MgAl14O18(NO3)2(OH)6 (P-1), element: N / BSE on r2SCAN / depth of the N K edge's first peak under the conduction band by the Bethe-Salpeter equation 6.2 eV / linear dichroism of the N K edge 21.64 Mb
Zn4Al13O22(NO2)2F (P-1), element: N / BSE on r2SCAN / depth of the N K edge's first peak under the conduction band by the Bethe-Salpeter equation 6.4 eV / linear dichroism of the N K edge 22.61 Mb
CuSi<sub>4</sub>O<sub>8</sub>N<sub>2</sub>Cl (P2<sub>1</sub>/m, #11), element: N / BSE on r2SCAN / depth of the N K edge's first peak under the conduction band by the Bethe-Salpeter equation 4.4 eV / linear dichroism of the N K edge 16.25 Mb
Si<sub>6</sub>O<sub>9</sub>N<sub>2</sub> (R-3c, #167), element: N / BSE on r2SCAN / depth of the N K edge's first peak under the conduction band by the Bethe-Salpeter equation -0.6 eV / linear dichroism of the N K edge 1.62 Mb